Q: What does a mean-field microkinetic model on optB88-vdW//rev-vdW-DF2 (worse than guessing on published processes) give for thermal atomic layer deposition of ruthenium on Ru(0001) using sequential pulses of bis(ethylcyclopentadienyl)ruthenium, O₂ and NH₃ (doses: 10 Pa for 2 s then 100 Pa for 10 s then 100 Pa for 10 s, with 5 s purges) (remark: this model missed its lab check; the model has no sink for the precursor's carbon, so any that stays limits growth; self-limited growth, with solid RuO2 favoured)?
A: The net Ru growth per cycle (300 °C) is 1.4 atoms/nm².